We ran DFT-r2SCAN on Re at the Mo position in MoN (P3m1, trigonal) (1 out of 18) and found that its electronic density of states near the Fermi level (within about 0.4 eV) is 0.532 states/eV per atom.